* sulvanite VCu3S4: WC direction-averaged hole mass m_h (harmonic mean) 0.689 m0
* monoclinic Mo2W2S7Se (Pm), -0.5% biaxial strain parallel to (001): PBE+D3(BJ) direction-averaged hole mass m_h (harmonic mean) 0.737 m0, strain energy 0.889 meV/atom, mean in-plane normal stress in the tension-positive convention -1.429 GPa
* orthorhombic CuNaH2S2 (Pccm), +1% biaxial strain parallel to (010): DFT-PBE (remark: doubtful) direction-averaged hole mass m_h (harmonic mean) 1.629 m0
* trigonal ordered SnS0.5Se1.5 (P-3m1), -0.5% biaxial strain parallel to (0001): PBE+D3(BJ) direction-averaged hole mass m_h (harmonic mean) 0.604 m0, strain energy 0.480 meV/atom, mean in-plane normal stress in the tension-positive convention -0.615 GPa
* orthorhombic InAgClBr (Amm2): LDA (VWN) (remark: doubtful) direction-averaged hole mass m_h (harmonic mean) 0.749 m0
* cubic tritin tetranitride (I-43d): DFT (LDA) (remark: doubtful) direction-averaged hole mass m_h (harmonic mean) 1.042 m0
* orthorhombic Ga6NP5 (C222): PW91 direction-averaged hole mass m_h (harmonic mean) 0.194 m0
* tetragonal InScLa2O6 (P4/mmm): DFT-r2SCAN (remark: doubtful) direction-averaged hole mass m_h (harmonic mean) 1.127 m0
* W4S3Se5 (Pm), +3.6% shear strain between [010] and [001]: r2SCAN+rVV10 direction-averaged hole mass m_h (harmonic mean) 0.708 m0
* tetragonal AlB3N4 (P-4m2), -1.5% biaxial strain parallel to (110): DFT-r2SCAN direction-averaged hole mass m_h (harmonic mean) 0.806 m0, strain energy 7.135 meV/atom, mean in-plane normal stress in the tension-positive convention -10.82 GPa
* orthorhombic diniobium pentoxide (Pmm2): DFT-PBE direction-averaged hole mass m_h (harmonic mean) 1.972 m0
* monoclinic NbTaO5 (P2_1/m): DFT-PBEsol direction-averaged hole mass m_h (harmonic mean) 2.107 m0
* monoclinic Li3Na3Cl4I2 (P2/m), +1.5% biaxial strain parallel to (100): DFT-PBEsol direction-averaged hole mass m_h (harmonic mean) 0.610 m0, strain energy 1.058 meV/atom, mean in-plane normal stress in the tension-positive convention 0.670 GPa
* In3Ga2P4As (R3m), +0.75% uniaxial strain along [0001]: DFT-PBE (remark: doubtful: the gap is so narrow that the bands may be inverted) direction-averaged hole mass m_h (harmonic mean) 0.072 m0
* V2Mo2O11 (R-3m), -1.5% uniaxial strain along [0001], other dimensions held: r2SCAN+D3(BJ)-ATM (remark: doubtful) direction-averaged hole mass m_h (harmonic mean) 2.064 m0
* Cu2InAlO4 (P2/m): DFT-r2SCAN direction-averaged hole mass m_h (harmonic mean) 1.160 m0